- NbTaVC3 (P3m1), neutral native C interstitial (C(i)), pure-element reservoirs, 24-atom supercell: PET-OMat-S (machine-learned potential) formation energy E_f 4.9 eV
- calcite-type indium(III) borate, neutral O-site vacancy (V(O)), pure-element reservoirs, 40-atom supercell: MACE-MPA-0 (machine-learned potential) formation energy E_f 5.9 eV
- Ti2SiGe (Pmmm), neutral Si vacancy, 32-atom cell, from the pure elements: MACE-MPA-0 (machine-learned potential) formation energy E_f 1.6 eV
- Ta2O5 (Pbam), neutral O vacancy (site 3 of 3), 28-atom cell, O-rich: DFT (PBEsol) formation energy E_f 6.4 eV
- GeSb2SeTe3, neutral Ge vacancy in a sheet, 28-atom cell, from the pure elements: DFT (PBE) formation energy E_f 1.4 eV
- Mg2SSe (R-3m), neutral native Mg interstitial (Mg(i)), pure-element reservoirs, 28-atom supercell: PW91 (remark: doubtful: it includes the strain energy of another functional's geometry) formation energy E_f 4.0 eV
- carborundum (I-4m2), neutral Si-site vacancy (V(Si)), 32-atom supercell at +1% equibiaxial strain parallel to (001), Si-rich growth conditions: RPBE (remark: doubtful: it includes the strain energy of another functional's geometry) formation energy E_f 7.4 eV
- GeSi2N4 (P21/m), neutral Si vacancy (site 1 of 2), 28-atom cell, from the pure elements: SevenNet-l3i5 (machine-learned potential) formation energy E_f 11.0 eV
- AlInP2 (P-4m2), neutral In-site vacancy (V(In)), -1% biaxial (001) strain, 32-atom supercell, elemental reference states: DFT (PBEsol) formation energy E_f 4.0 eV
- Ge9Si (R3m), neutral Ge-site vacancy (V(Ge)) (site 1 of 9), silicon-rich, 30 atoms/cell: PET-MAD-S 1.6 (machine-learned potential) formation energy E_f 2.7 eV
- TaLaBa2O6 (R-3), neutral O-site vacancy (V(O)), pure-element reservoirs, 40-atom supercell: WC (remark: doubtful: it includes the strain energy of another functional's geometry) formation energy E_f 6.7 eV
- tungsten monophosphide (P-6m2), neutral P-site vacancy (V(P)), phosphorus-rich, 36 atoms/cell: SevenNet-0 (machine-learned potential) formation energy E_f 2.1 eV